1. CuAuSrSi₂ in I-4m2: r2SCAN+SOC density of states within about 0.2 eV of the Fermi level 0.300 states/eV per atom
2. wurtzite GaN in P6₃mc, Re substituting for Ga, 4.17% Re doping: DFT-HSE06 calculated widest gap near the Fermi level 2.457 eV, calculated gap between filled and empty levels 0.759 eV [observed: undoped GaN (wurtzite, P63mc): band gap 3.44 eV (300 K)]
3. K₂TeBr₄I₂(001) surface in C2/m, 12.9 Å thick: DFT-r2SCAN ionization potential 6.2 eV
4. Ag₃PdSc₄(110) surface in P4/mmm, 11.8 Å thick: DFT-PBEsol (remark: doubtful: the k-mesh, or the interpolation on it, may be too coarse) density of states within about 0.2 eV of the Fermi level 0.917 states/eV per atom
5. WTaO₄ in Cm: rVV10 lowest optical phonon at the zone centre (negative if imaginary) 133.2 cm⁻¹
6. Zn₆MgTe₇ in R3m, neutral Te antisite on the Zn site (site 6 of 6), 42-atom simulation cell: DFT-HSE06 calculated widest gap near the Fermi level 1.378 eV, calculated gap between filled and empty levels 1.378 eV
7. VCsSSe₂ in P-1: SOGGA calculated band gap 0.0 eV
8. ordered Sn₀.₅Ge₀.₂₅Si₀.₂₅(001) surface in P2₁/m, H-terminated 20.9 Å slab: DFT-r2SCAN distance between the film's outermost nuclei other than H 18.33 Å, shortest distance between two atoms other than H 2.388 Å
9. Ni3InAl2 in P4/mmm, (110) surface, 8.3 Å film: DFT (LDA) work function 4.8 eV
10. MoTa(100) surface in P4/nmm, 8.0 Å thick: DFT-r2SCAN density of states within about 0.2 eV of the Fermi level 0.900 states/eV per atom
11. Mg₂Si(10-10) surface in P-62m, 18.2 Å thick: DFT-HSE06 density of states within about 0.2 eV of the Fermi level 0.146 states/eV per atom
12. W₆PCl₁₇ in Imm2, neutral Cl vacancy defect (site 2 of 8), 24-atom simulation cell: DFT-r2SCAN calculated widest gap near the Fermi level 0.234 eV, calculated gap between filled and empty levels 0.234 eV
13. SrYGa4 in I-4m2, (100) surface, 4.2 Å film: DFT-PBEsol calculated band gap 0.0 eV
14. BiInMg₁₄ in P4/mmm, neutral Mg vacancy defect (site 5 of 5), 32-atom simulation cell: AM05 density of states within about 0.4 eV of the Fermi level 0.419 states/eV per atom
15. TlLi₂Cl₃(010) surface in Immm, 10.2 Å thick: HISS calculated band gap 5.3 eV
16. Ni₃Fe₂Mn in P4/nmm: DFT-PBEsol (remark: without LO-TO splitting) top optical phonon 309 cm⁻¹
17. Sc₆Se₂S₃ in C2/m, P substituting for S (site 2 of 2), 1 out of 9: optB88-vdW density of states within about 0.4 eV of the Fermi level 0.547 states/eV per atom
18. μ-Fe₆Nb₇(10-11) surface, 12.6 Å thick: MACE-MPA-0 (machine-learned potential) surface energy 2.4 J/m²
19. Hg₃CdMgS₅ in R3m: DD-PBE0 calculated widest gap near the Fermi level 1.011 eV, calculated gap between filled and empty levels 1.011 eV
20. Ag₂CaSrAs₂ in P-3m1, neutral As antisite on the Ag site, 24-atom cell, μ_i = μ_i(pure element): SevenNet-l3i5 (machine-learned potential) defect formation energy 0.8 eV
21. 15R-SiC in R3m, Ir substituting for Si (site 2 of 5), 1 in 20: DFT (LDA) (remark: doubtful) net spin moment of the cell 0.000 μB, largest spin moment on one atom 0.001 μB
22. Zn₃HgSSe₃(010) surface in Cm, 6.0 Å thick: DFT-r2SCAN electron affinity 4.0 eV
23. CuRh₃Mg₄(100) surface in I4/mmm, 6.6 Å thick: DFT-HSE06 (remark: doubtful: it includes the strain energy of another functional's geometry) surface energy 1.5 J/m²
24. AlTi₃C in R-3m, Pb substituting for Ti, 1 out of 21: MACE-MPA-0 (machine-learned potential) substitution energy 3.9 eV